When Sn2Ge3C in #156 is calculated with r2SCAN+SOC, the energy of formation is 0.41 eV/atom.
When Ga5As2Sb3 in #166 is calculated with PET-OMAD-S (machine-learned potential), the energy of formation is 0.00 eV/atom.
We ran PET-OMat-S+D3(BJ) (machine-learned potential) on PbZn6S7 in #160 and found that its energy of formation is -0.78 eV/atom.
When NiCo6Ag in #123 is calculated with PBEsol, the energy of formation is 0.19 eV/atom.